Simulation summary

| Formula | Space group | System | Method | Remark | Average DOS within approximately ±0.4 eV of the Fermi level [states/eV per atom] |
|---|---|---|---|---|---|
| tetragonal VW2MoSi8 | P4/mmm, no. 123 | neutral tungsten on the vanadium site (W_{V}), 48-atom simulation cell | r2SCAN+SOC | - | 0.199 |
| cubic Pd13Te3 | Fd-3m, no. 227 | nickel atom occupying a palladium lattice site (Ni_{Pd}) (next to 1 Te), substituted fraction x = 1/26 | vdW-DF2 | - | 0.628 |
| monoclinic TiMo3S5Se3 | Cm, no. 8 | antimony atom occupying a molybdenum lattice site (Sb_{Mo}) (site 3 of 3), substituted fraction x = 1/6 | GFN1-xTB (tight binding) | doubtful: it relaxed to a cell whose proportions differ from the given one's by over 8% | 0.417 |
| tetragonal Ta4Pt5Zn | P4/mmm, no. 123 | palladium atom occupying a platinum lattice site (Pd_{Pt}) (site 1 of 3), 20% Pd doping | vdW-DF2 | - | 0.557 |